DFT (PBEsol) run on hydroxylated α-cristobalite SiO₂(101) (single silanols, 4.9 OH/nm²), band of the O-H stretch of weakly hydrogen-bonded OH bonded to Si (one mode per cell) at the reacting site before the step O-HfCl3* + H → O-HfCl2* + HCl (earlier: HfCl4 binds at O-H and loses Cl as HCl), lateral cell size 1.6 nm² (remark: not checked against measurements) finished: IR intensity per cell from the dynamic dipole normal to the surface = 140 km/mol
DFT (PBEsol) run on amorphous Si3N4 with 4.3 NH2 and 4.3 NH per nm², band of the bend of NH bonded to Hf and Si (one mode per cell) at the reacting site after the step N-H* + Hf(NMe2)4 → N-Hf(NMe2)3* + HNMe2, 1.2 nm² cell (remark: not checked against measurements; one small patch, and a learned potential made the glass; the product may have lower forms; rough, from few k-points) finished: per-cell infrared absorption intensity summed over x and y in the surface plane = 320 km/mol
r2SCAN+rVV10 run on OH-terminated 4H-SiC(0001) (one OH per surface Si atom), band of the O-H stretch of hydrogen-bonded OH bonded to Hf and Si (the higher in wavenumber of 2 such; one mode per cell) at the reacting site after the step O-H* + Hf(NMe2)4 → O-Hf(NMe2)3* + HNMe2, lateral cell size 1.0 nm² (remark: not checked against measurements; an idealized termination; the product may have lower forms) finished: IR intensity per cell from the dynamic dipole normal to the surface = 4.1 km/mol
DFT (PBEsol) run on otherwise H-covered Si(110), band of the antisymmetric B-H stretch of BH2 bonded to two Ge (one mode per cell) at the reacting site after the step B2H6(g) → BH3* + BH3(g) (at two bonded surface atoms (bare Ge and bare Ge)), 1.3 nm² cell (remark: not checked against measurements; the product may have lower forms) finished: IR intensity per cell from the dynamic dipole normal to the surface = 1.5 km/mol
DFT (PBEsol) run on (001) face of germanium (2×1 structure, rest of the surface covered with H), band of the wag of BH2 bonded to two Ge (one mode per cell) at the reacting site after the step B2H6(g) → BH3* + BH3(g) (at the two atoms of one dimer (bare Ge and bare Ge)), lateral cell size 2.6 nm² (remark: not checked against measurements; the product may have lower forms; rough, from few k-points) finished: per-cell infrared absorption intensity summed over x and y in the surface plane = 10 km/mol
DFT (PBEsol) run on amorphous InGaZnO₄ surface with 6.9 OH groups per nm², band of the Al-O stretch of O bonded to Al, Ga and In (mixed with the Ga-O stretch of O bonded to Al, Ga and In; the higher in wavenumber of 2 such; one mode per cell) at the reacting site after the step O-H* + O-AlMe2* → (O)2AlMe* + CH4 (earlier: AlMe3 monomer binds at O-H and loses Me as CH4), lateral cell size 1.2 nm² (remark: not checked against measurements; one small patch, and a learned potential made the glass; another conformer than in r2SCAN+rVV10; the product may have lower forms) finished: IR intensity per cell from the dynamic dipole normal to the surface = 44 km/mol
rev-vdW-DF2 run on otherwise H-covered Si0.5Ge0.5(001)-2×1, band of the antisymmetric deformation of GeH3 bonded to Si (4 modes per cell) at the reacting site after the step Ge2H6(g) → GeH3* + GeH3* (at the two atoms of one dimer (bare Si and bare Si)), 2.5 nm² cell (remark: not checked against measurements; the product may have lower forms) finished: IR intensity per cell from the dynamic dipole normal to the surface = 2.9 km/mol
DFT (PBEsol) run on bare Ru(0001), band of the C-O stretch of CO bonded to Ru (mixed with the C-O stretch of CO bonded to W; 2 modes per cell) at the reacting site after the step W(CO)5* → W(CO)4* + CO* (earlier: W(CO)6 dissociates at its bond to CO), 1.0 nm² cell (remark: not checked against measurements; the product may have lower forms) finished: IR intensity per cell from the dynamic dipole normal to the surface = 13 km/mol
r2SCAN+rVV10 run on hydroxylated (1̄11) surface of monoclinic HfO₂ with 2.3 terminal OH/nm² and 2.3 bridging OH/nm², band of the bend of OH bonded to Hf (one mode per cell) at the reacting site before the step O-H* + RuCp2 → O-Ru(C5H5)* + CpH, lateral cell size 1.3 nm² (remark: not checked against measurements) finished: IR intensity per cell from the dynamic dipole normal to the surface = 22 km/mol
DFT (PBEsol) run on bare Rh(111), band of the symmetric Rh-O stretch of O bonded to C and three Rh (mixed with the motion of the slab's own bonds; skeletal bend at Rh bonded to O and 9 Rh; one mode per cell) at the reacting site before the step OMe* → O* + CH3* (earlier: OMe is adsorbed alone), 1.0 nm² cell (remark: not checked against measurements) finished: IR intensity per cell from the dynamic dipole normal to the surface = 0.8 km/mol
DFT (PBEsol) run on uncovered (110) face of molybdenum, band of the C-H stretch of CH3 bonded to two Mo and Pt (the highest in wavenumber of 3 such; one mode per cell) at the reacting site after the step Pt(MeCp)Me3 → Pt(MeCp)Me2* + Me*, lateral cell size 1.1 nm² (remark: not checked against measurements; other bonds also changed, which the equation doesn't show; the product may have lower forms) finished: IR intensity per cell from the dynamic dipole normal to the surface = 0.5 km/mol
rev-vdW-DF2 run on MgO(111) covered with bridging OH at 13.1 per square nanometre, band of the C-H stretch of CH3 bonded to N (mixed with the antisymmetric C-H stretch of CH3 bonded to N; the 2nd highest in wavenumber of 3 such; 5 modes per cell) at the reacting site after the step O-H* + Hf(NMe2)4 → O-Hf(NMe2)3* + HNMe2, lateral cell size 0.9 nm² (remark: not checked against measurements; the product may have lower forms) finished: IR intensity per cell from the dynamic dipole normal to the surface = 180 km/mol
rev-vdW-DF2 run on hexagonal La₂O₃(0001) hydroxylated to 10.0 OH groups per nm², band of the Hf-O stretch of O bonded to Hf and three La (mixed with the La-O stretch of O bonded to Hf and three La; one mode per cell) at the reacting site after the step O-H* + HfCl4 → O-HfCl3* + HCl, lateral cell size 1.2 nm² (remark: not checked against measurements; one of several forms of this termination; the product may have lower forms) finished: IR intensity per cell from the dynamic dipole normal to the surface = 37 km/mol
DFT (PBEsol) run on clean α-Al₂O₃(0001) surface, band of the antisymmetric N-C stretch of CH3 bonded to N (one mode per cell) at the reacting site after the step SiMe3(NMe2) → SiMe3* + NMe2*, lateral cell size 1.4 nm² (remark: not checked against measurements; other bonds also changed, which the equation doesn't show; the product may have lower forms; rough, from few k-points) finished: per-cell infrared absorption intensity summed over x and y in the surface plane = 16 km/mol
DFT (PBEsol) run on hydroxylated (1̄11) face of monoclinic-phase ZrO₂ with bridge-bonded OH at an areal density of 4.5 nm⁻², band of the Hf-Cl stretch of Cl bonded to Hf (mixed with the antisymmetric Zr-O stretch of O bonded to Hf and two Zr; one mode per cell) at the reacting site after the step O-H* + HfCl4 → O-HfCl3* + HCl, lateral cell size 1.3 nm² (remark: not checked against measurements; the product may have lower forms; less sure, as it couples to atoms that were held) finished: IR intensity per cell from the dynamic dipole normal to the surface = 4.7 km/mol
DFT (PBEsol) run on uncovered (111) face of iridium, band of the antisymmetric C-H stretch of CH2 bonded to C and Ir (one mode per cell) at the reacting site after the step Pt(MeCp)Me3 → C9H15Pt* + H* (Pt(MeCp)Me3 dissociates at a C-H bond of the ring's methyl), lateral cell size 1.0 nm² (remark: not checked against measurements; the product may have lower forms) finished: IR intensity per cell from the dynamic dipole normal to the surface = 0.0 km/mol
r2SCAN+rVV10 run on uncovered (111) face of aluminum, band of the Al-Cl stretch of Cl bonded to Al and Mo (2 modes per cell) at the reacting site after the step MoCl5 → MoCl4* + Cl*, lateral cell size 1.1 nm² (remark: not checked against measurements; the product may have lower forms) finished: IR intensity per cell from the dynamic dipole normal to the surface = 9.4 km/mol